Computed values

At the rev-vdW-DF2 level, CH3CH(CH2)OH on Mo(110) shows a shortest bond from adsorbate C to surface Mo of 2.31 Å, a shortest bond from adsorbate H to surface Mo of 2.12 Å, a shortest bond from adsorbate O to surface Mo of 2.32 Å, a longest C-C bond length within the adsorbate of 1.52 Å and a C-O bond length within the adsorbate of 1.52 Å.